First-principles data

Formula  Space group  Case  Functional  Remark  Result
ZnO  P63mc  slip by 1/3[-12-10] on (10-10), between atomic planes 1.89 Å apart, under 3% tensile strain along the plane's normal, counting the work against that constant stress  LDA on r2SCAN geometries  not checked against measurements  γus (normal relaxation only) 1155 mJ/m²
WC  P-6m2  shear displacement of 1/3[11-20] across the (0001) slip plane  r²SCAN  not checked against measurements  γus (normal and lateral relaxation) 2961 mJ/m²; fractional slip displacement at the energy maximum, with lateral as well as normal relaxation 0.32
RuAl  Pm-3m  shear displacement of 1/2[1-11] across the (110) slip plane  RPBE on r2SCAN geometries  not checked against measurements  γus (normal relaxation only) 998 mJ/m²; GSFE at full slip (normal relaxation only) 649 mJ/m²
BN  P63mc  shear displacement of 1/3[-12-10] across the (10-10) slip plane, slip between atomic layers separated by 1.47 Å  LDA on r2SCAN geometries  not checked against measurements  γus (normal relaxation only) 6244 mJ/m²
GaAs  F-43m  shear displacement of 1/2[1-10] across the (110) slip plane  r²SCAN  not checked against measurements  γus (normal and lateral relaxation) 1333 mJ/m²; fractional slip displacement at the energy maximum, with lateral as well as normal relaxation 0.5
W  Pm-3n  slip along [100] on the (011) plane, slip between atomic layers separated by 0.89 Å  PBEsol on r2SCAN geometries  not checked against measurements  γus (normal relaxation only) 2868 mJ/m²
Al3Sc  Pm-3m  slip by 1/2[1-10] on (111), between atomic planes 2.43 Å apart, under 3% tensile strain along the plane's normal, counting the work against that constant stress  RPBE on r2SCAN geometries  not checked against measurements  γus (normal and lateral relaxation) 464 mJ/m²
InN  P63mc  shear displacement of 1/3[-12-10] across the (10-10) slip plane, for the 2.05 Å interplanar gap, with 2×10²⁰ valence-band holes per cubic centimetre  HSE06 on r2SCAN geometries  not checked against measurements; the cell has little or no gap  γus (normal relaxation only) 1636 mJ/m²
BeO  P63mc  shear displacement of 1/3[-12-10] across the (10-10) slip plane, slip plane in the smaller of the interplanar spacings, 0.78 Å  LDA on r2SCAN geometries  not checked against measurements  γus (normal and lateral relaxation) 2604 mJ/m²
Ni3Ga  Pm-3m  shear displacement of 1/6[11-2] across the (111) slip plane, slip between atomic layers separated by 2.04 Å  LDA on r2SCAN geometries  not checked against measurements  γus (normal relaxation only) 239 mJ/m²; GSFE at full slip (normal relaxation only) 186 mJ/m²
Ga2O3  R-3c  slip by 1/3[2-1-10] on (01-12), between atomic planes 1.43 Å apart  LDA on r2SCAN geometries  not checked against measurements; a relaxation didn't converge; the crystal came apart on this path, so it's no barrier to slip  γus (normal relaxation only) 3821 mJ/m²
CdTe  F-43m  slip by 1/2[1-10] on (111), in the shuffle set, with 10×10²⁰ free electrons per cm³  PBEsol on r2SCAN geometries  not checked against measurements  γus (normal relaxation only) 328 mJ/m²
PdSi  Pnma  slip along [001] on the (010) plane, interplanar spacing at the slip plane 1.72 Å, lattice parameters b < a < c  r²SCAN  not checked against measurements  γus (normal relaxation only) 1268 mJ/m²; position of the unstable stacking fault as a fraction of the slip vector (normal relaxation only) 0.25; τ_max (relaxed only along the normal) 14.39 GPa
InSb  F-43m  shear displacement of 1/6[11-2] across the (111) slip plane, glide set, 2% biaxial compressive strain in the slip plane  LDA on r2SCAN geometries  not checked against measurements  γus (normal relaxation only) 992 mJ/m²; GSFE at full slip (normal relaxation only) 34.1 mJ/m²
HfN  Fm-3m  slip by 1/2[1-10] on (111)  RPBE on r2SCAN geometries  not checked against measurements  γus (normal and lateral relaxation) 1305 mJ/m²
Sn  I41/amd  slip along [10-1] on the (101) plane  RPBE on r2SCAN geometries  not checked against measurements  γus (normal relaxation only) 244 mJ/m²
Pd  Fm-3m  shear displacement of 1/6[11-2] across the (111) slip plane, 3% compressive strain normal to the plane, including the work done against the constant normal stress  LDA on r2SCAN geometries  not checked against measurements  γus (normal relaxation only) 350 mJ/m²; GSFE at full slip (normal relaxation only) 222 mJ/m²
GaP  F-43m  slip by 1/2[1-10] on (111), in the shuffle set, with 10×10²⁰ free electrons per cm³  LDA on r2SCAN geometries  not checked against measurements  γus (normal and lateral relaxation) 982 mJ/m²
InP  F-43m  shear displacement of 1/2[1-10] across the (110) slip plane  HSE06 on r2SCAN geometries  not checked against measurements  γus (normal relaxation only) 1298 mJ/m²
Ta  Im-3m  shear displacement of 1/2[1-11] across the (110) slip plane, biaxially stretched by 2% in the plane  PBEsol on r2SCAN geometries  not checked against measurements  γus (normal relaxation only) 781 mJ/m²
CdSe  F-43m  shear displacement of 1/2[110] across the (001) slip plane, slip between atomic layers separated by 1.53 Å  r²SCAN  not checked against measurements  γus (normal relaxation only) 1103 mJ/m²; position of the unstable stacking fault as a fraction of the slip vector (normal relaxation only) 0.5; τ_max (relaxed only along the normal) 9.09 GPa
MoSi2  I4/mmm  shear displacement of 1/2[1-11] across the (110) slip plane, slip between atomic layers separated by 2.26 Å  LDA on r2SCAN geometries  not checked against measurements  γus (normal relaxation only) 2416 mJ/m²
AlSb  F-43m  shear displacement of 1/6[11-2] across the (111) slip plane, slip between the narrowly spaced planes (glide set), 10×10²⁰ conduction electrons per cubic centimetre  HSE06 on r2SCAN geometries  not checked against measurements  γus (normal relaxation only) 1103 mJ/m²; GSFE at full slip (normal relaxation only) 17.3 mJ/m²
Ge  Fd-3m  slip by 1/2[1-10] on (111), in the shuffle set, under 3% compressive strain along the plane's normal, counting the work against that constant stress  PBEsol on r2SCAN geometries  not checked against measurements  γus (normal relaxation only) 1218 mJ/m²
ZnTe  F-43m  shear displacement of 1/2[110] across the (001) slip plane, slip between atomic layers separated by 1.53 Å  r²SCAN  not checked against measurements  γus (normal relaxation only) 1510 mJ/m²; position of the unstable stacking fault as a fraction of the slip vector (normal relaxation only) 0.5; τ_max (relaxed only along the normal) 11.91 GPa
CdS  P63mc  shear displacement of 1/3[-12-10] across the (10-10) slip plane, interplanar spacing at the slip plane 2.35 Å, 2% biaxial tensile strain in the slip plane  HSE06 on r2SCAN geometries  not checked against measurements  γus (normal and lateral relaxation) 619 mJ/m²
Cu3Au  Pm-3m  shear displacement of 1/2[1-10] across the (111) slip plane, interplanar spacing at the slip plane 2.12 Å, 2% biaxial tensile strain in the slip plane  LDA on r2SCAN geometries  not checked against measurements  γus (normal and lateral relaxation) 361 mJ/m²
Ag  Fm-3m  shear displacement of 1/2[1-10] across the (110) slip plane  PBEsol on r2SCAN geometries  not checked against measurements  γus (normal relaxation only) 503 mJ/m²
ZrN  Fm-3m  shear displacement of 1/2[1-10] across the (110) slip plane, 3% compressive strain normal to the plane, including the work done against the constant normal stress  r²SCAN  not checked against measurements  γus (normal relaxation only) 2011 mJ/m²; position of the unstable stacking fault as a fraction of the slip vector (normal relaxation only) 0.5; τ_max (relaxed only along the normal) 29.37 GPa
NbP  I41md  slip by [1-10] on (001), between atomic planes 1.91 Å apart  LDA on r2SCAN geometries  not checked against measurements  γus (normal relaxation only) 1703 mJ/m²
Zr  P63/mmc  slip by 1/3[1-100] on (0001), under 2% compressive biaxial strain in the plane  r²SCAN  not checked against measurements  γus (normal relaxation only) 329 mJ/m²; position of the unstable stacking fault as a fraction of the slip vector (normal relaxation only) 0.7; τ_max (relaxed only along the normal) 3.62 GPa; GSFE at full slip (normal relaxation only) 268 mJ/m²
ZrSi2  Cmcm  slip along [100] on the (001) plane, slip cut through an interlayer gap of 1.83 Å, lattice constants b > a > c  RPBE on r2SCAN geometries  not checked against measurements  γus (normal and lateral relaxation) 1253 mJ/m²